DFT results

crystal & symmetry & case & method & remark & result & expt. \\
\hline
C6H6N2O2S & P21/c & - & r2SCAN+rVV10 & - & electrons per atom (filled shells, C 2p) 2.5; band centre from the valence band top (filled shells, C 2p) -5.39 eV; electrons per atom (filled shells, H 1s) 0.6; band centre from the valence band top (filled shells, H 1s) -6.08 eV; electrons per atom (filled shells, O 2p) 4.6; band centre from the valence band top (filled shells, O 2p) -3.80 eV & - \\
Co3ZnAl4 & P4/mmm & - & r²SCAN & - & shear modulus 92.3 GPa; Young's modulus 229 GPa; Poisson ratio 0.24; density 5.94 g/cm³; hydrostatic bulk modulus 147 GPa; universal anisotropy index 0.81 & - \\
C13H12ClCuN9S & Cmc21 & - & r2SCAN+rVV10 & - & mean Bader charge (Cu) 1.19 e; mean Bader charge (C) 0.63 e; mean Bader charge (N) -1.32 e; mean Bader charge (H) 0.26 e; mean Bader charge (S) 0.12 e; mean Bader charge (Cl) -0.77 e & - \\
wurtz-kesterite Ag$_2$CdSnS$_4$ & - & - & r2SCAN+rVV10 & - & electron mass (at 4° from a) 0.14 m_e; electron mass (along b) 0.15 m_e; electron mass (at 4° from the normal to the ab plane) 0.16 m_e & - \\
B2 Ir5 La2 & R-3m & - & r²SCAN & - & calculated band gap 0.00 eV & - \\
Ba1 C6 & P6$_3$/mmc & - & r²SCAN & - & volume 12.2 Å³/atom & - \\
Eu2 Na1 Se3 & Immm & 151Eu Mössbauer resonance & r2SCAN+rVV10 & - & isomer shift against EuF3 (Eu) -6.1 mm/s; quadrupole coupling (Eu) -0.97 mm/s; field gradient Vzz (Eu) -0.77 ×10²¹ V/m²; field gradient's asymmetry (Eu) 0.60 & - \\
Au4 Ba3 In4 & Immm & - & r²SCAN & - & volume 29.1 Å³/atom & - \\
ScNbCoRu & P4mm & - & r²SCAN & - & log moment slope with log volume 1.40; hydrostatic bulk modulus 156 GPa & - \\
Ga1 S1 & Pnnm & - & r²SCAN & - & energy above hull 66 meV/atom; cohesive energy 3.61 eV/atom; density 3.70 g/cm³ & Ga1 S1 (hexagonal (lamellar), P63/mmc): density 3.86 g/cm³ \\
La3Pt2ZnIn3 & P-62m & - & r²SCAN & - & quadrupole coupling size (Zn) 4.62 MHz; highest NQR line (Zn) 1.38 MHz; field gradient Vzz (In) -5.96 ×10²¹ V/m²; field gradient's asymmetry (In) 0.80; quadrupole coupling size (In) 111 MHz; highest NQR line (In) 17.5 MHz & - \\
Cl5 Pd1 Ra1 & Immm & - & r2SCAN+rVV10 & - & energy above hull 0.0 meV/atom; cohesive energy 3.48 eV/atom; density 4.64 g/cm³ & - \\
Bi1 Pr1 S4 Tl2 & P2/m & - & r2SCAN+rVV10 & - & electron mass (along b) 0.19 m_e; electron mass (along [101]) 0.21 m_e; electron mass (at 5° from [10−1]) 0.75 m_e & - \\
In1 Sn3 Sr1 & Pnma & - & r²SCAN & - & states at the Fermi level 0.50 per eV per atom & - \\
Ba2CaO2F2 & I4/mmm & - & r2SCAN + spin-orbit coupling & - & valence spin splitting 0.00 meV; valence spin splitting coefficient α 0.00 eV Å; conduction spin splitting 0.00 meV; conduction spin splitting coefficient α 0.00 eV Å & - \\
Sr3Ca7 & C2/m & - & r²SCAN & metallic, and in good metals electrons carry most of the heat & bulk over shear modulus 2.10; longitudinal sound speed 3.63 km/s; transverse sound speed 1.96 km/s; mean sound speed 2.18 km/s; Debye temperature 180 K; minimum lattice thermal conductivity 0.32 W/(m K) & - \\
Er6NiI10 & P-1 & - & r2SCAN+rVV10 & 4f levels left out & calculated band gap 0.72 eV & - \\
La1 Na3 Nd2 Te6 & C2/m & - & r2SCAN+rVV10 & - & electron mass (at 2° from the normal to the ab plane) 0.55 m_e; electron mass (across that direction) 0.43 m_e & - \\
O12 P4 Sn1 & C2/c & - & r2SCAN shifted to the HSE06 gap & - & onset of direct absorption at 1 per μm 6.23 eV; calculated onset above band gap 0.48 eV; onset of direct absorption at 10 per μm 7.51 eV; direct absorption at 589 nm 0.00 per μm; efficiency of an ideal solar cell 0.5 μm thick by direct absorption 0.0 % & - \\
Ni1 Pt4 V1 & Cmmm & - & r²SCAN & - & formation energy -0.40 eV/atom & - \\
Al2 La4 Mg1 & R-3m & - & r²SCAN & - & formation energy -0.24 eV/atom & - \\
Cr1 Ga1 Mn1 Pt1 & F-43m & - & r²SCAN & - & net magnetic moment 0.24 μB/atom & - \\
Br5 Np1 Tl1 & C2/c & - & r2SCAN+rVV10 shifted to the HSE06 gap & - & refractive index at long wavelengths 2.03; electronic permittivity 4.10; refractive index at 589 nm 2.12; birefringence at long wavelengths 0.109; birefringence at 589 nm 0.140; onset of direct absorption at 1 per μm 2.73 eV & - \\
LaNiPt2 & R-3m & - & r²SCAN & - & plasma frequency 2.79 eV; rms Fermi velocity 3.07 ×10⁵ m/s; resistivity times mean free path 20.8 ×10⁻¹⁶ Ω m²; lowest plasma frequency 2.66 eV; highest plasma frequency 2.85 eV; resistivity times mean free path along best axis 20.7 ×10⁻¹⁶ Ω m² & - \\